Computed values

Compound; Symmetry; System; Theory; Remark; Result
Mg2TeSe; I-42d; F on Te's site; r2SCAN+rVV10 with HSE06 band edges; -; "(+/0) charge transition level above the VBM 2.46 eV; donor ionization energy (+/0) 0.81 eV; acceptor ionization energy (0/-) 2.62 eV; (0/-) charge transition level below the CBM 0.65 eV"
Ba2YTaO6; I4/m; Ba vacancy; r2SCAN with HSE06 band edges; further charges may be stable; "(2+/-) charge transition level above the VBM 0.42 eV; (2+/-) charge transition level below the CBM 4.64 eV; (-/2-) charge transition level above the VBM 0.91 eV; (-/2-) charge transition level below the CBM 4.15 eV"